PBEsol on HSE06 geometries predicts that Cl on C's site next to vanadium (V, which isn't a vacancy) on Si's site in 4H-SiC (P63mc) (4H polytype, charge 0, spin 1, on the quasi-cubic site of C and the quasi-cubic site of Si, about Cs symmetry, nucleus: Si with 4 C at 1.85 to 1.93 Å, 2.7 Å from the atom with the most spin) has a net spin within the atom's Voronoi cell of 0.025 electrons.
B3LYP-D4/C-PCM with 12 explicit outer waters gives aqueous [TaO(C7H4O3)(OH)2(H2O)]⁻ (octahedral, singlet, ligand bound by 1 carboxyl O and 1 phenolic O; ligand, in any protonation state: salicylate) a hydrogen-bond number NHB (donor: outer waters, acceptor: solute) of 5.
r2SCAN predicts that chlorine on a nitrogen site at a coherent twin boundary on (111) passing through the cation plane in ZrN (Fm-3m) (remark: not checked against measurements; the reference site may not be converged) has an E_seg at the site nearest the fault plane, negative for binding of -0.112 eV and a change in fault energy per 1% of sites, estimated for a dilute random solid solution of 7.3 mJ/m².
PBEsol gives randomly placed Ni atoms on Al sites in Al (Fm-3m) (12.0 per 100 lattice sites) a d_min(Ni–Ni) of 2.78 Å, a shortest Ni–Al distance of 2.44 Å and a d_min(Al–Al) of 2.57 Å.
rev-vdW-DF2 predicts that the loss of one H atom from adsorbed AlH2(CH3) to the Al/Ru-terminated RuAl(110) surface, leaving AlH(CH3)* and H* (remark: this method puts whole depositions too far uphill; a bond is so stretched that an adsorbate may be little more than its pieces) has a surface reaction energy ΔE, each adsorbate in its own cell of 0.02 eV.
HSE06 on r²SCAN geometries gives the recoil ejection of H from the surface of initially bare Ge(100), with buckled dimers (p(2×2)), then modified (added HF: 3.1 per nm²) (kick along the outward normal to the H atom, which has 1 H-Ge bond to the surface and lies 0.12 Å below the highest atom, 1.28 nm² cell at 0 K) (remark: the same calculation in r2SCAN missed its lab check on differences between elements' cohesive energies) an energy cost of removing a neutral hydrogen atom with all atomic positions fixed of 3.14 eV.
rev-vdW-DF2//r²SCAN+rVV10 gives the reaction N-H* + N-Ti(NH2)3* → (N)2Ti(NH2)2* + NH3 (condensation; following N-H* + TiCl4 → N-TiCl3* + HCl and then N-TiCl3* + NH3 → N-TiCl2(NH2)* + HCl and then N-TiCl2(NH2)* + NH3 → N-TiCl(NH2)2* + HCl and then N-TiCl(NH2)2* + NH3 → N-Ti(NH2)3* + HCl; the grafted Ti is bonded to one NH and one NH2 of the surface) on AlN(10-10), with one NH2 on each top Al and one H on each top N (0.93 nm² cell) (remark: not checked against measurements) an energy of reaction including desorption of the gaseous product of 0.66 eV, a ΔE_rxn to the separated products at the best site found of -0.17 eV, a ΔEr to the adsorbed state, before desorption of -0.09 eV and a desorption energy E_des of the gaseous product of 0.75 eV.
r2SCAN gives Sn_Au at the Σ7 (321)[-111] STGB in fcc Au (0.32 nm² of boundary per Sn atom, tensile test along the boundary normal at T = 0 K, in-plane lattice constants held fixed, 44-site bicrystal, shortest in-plane dimension 5.1 Å, boundary separation 12 Å, zero strain at the length of the solute-free bicrystal) a distance between the Au–Au neighbours stretched most by the load at 0% strain of 2.94 Å, a radius of the largest empty sphere between nuclei at 0% strain of 2.3 Å, a radius of the largest empty sphere between nuclei at 24% strain of 2.8 Å and a maximum lateral displacement between neighbouring atoms at 24% strain of 3.9 Å.
r²SCAN on r²SCAN+rVV10 geometries gives an N atom (in C2H8NOTi; bonded to H, 2 C and Ti; donating an H bond to O) of the adsorbed product of the step (O)2Ti(NMe2)2* + H2O → (O)2Ti(NMe2)(OH)* + HNMe2 (earlier: Ti(NMe2)4 binds at O-H and loses NMe2 as HNMe2, then the grafted group loses NMe2 as HNMe2 to another O-H) on (001)-oriented anatase TiO2 after surface hydroxylation (4.7 × 10¹⁴ terminal OH groups/cm²) (θ = 0.78 nm⁻²) (remark: the real surface's full reconstruction is left out; one NMe2 had taken a further hydrogen beforehand, which the equation doesn't show; the product may have lower forms) a N Bader charge (ground state) of -1.25 e, a q_Bader(N) with the core hole (hole charge included) of -1.21 e and an extra electrons in the adsorbate's Bader volumes with the core hole relative to the ground state (overestimate of charge transfer) of 0.23.
rev-vdW-DF2//r²SCAN+rVV10 predicts that the reaction Al* + 3 F* + 2 SiCl4(g) → Al vacancy + AlFCl2(g) + 2 SiFCl3(g) at a top Al atom (originally bonded to 6 F) on α-AlF3(01-12) at its sixfold site (1.92 nm² cell) (remark: r2SCAN+rVV10 missed its lab check on which materials etch) has a ΔE_rxn per atom removed (overall reaction) of 4.33 eV.
r²SCAN+rVV10 gives EtSH adsorbed on graphite(0001) (coverage 0.77 per nm², intact) a total Bader charge summed over the adsorbate atoms, net of nuclear charge of 0.00 e and an adsorption-induced work function change of 0.20 eV.
r²SCAN+rVV10 gives the band of the C-C stretch of CH bonded to two C (mixed with the bend of CH bonded to two C; the highest in wavenumber of 4 such; 2 modes per cell) at the reacting site after the step Si-H* + SiPh(OMe)3 → Si-SiPh(OMe)2* + MeOH on Si(100)-(2×1), with one H on each dimer atom (1.2 nm² cell) (remark: not checked against measurements; the product may have lower forms) an IIR per cell (E ⊥ surface) of 0.3 km/mol.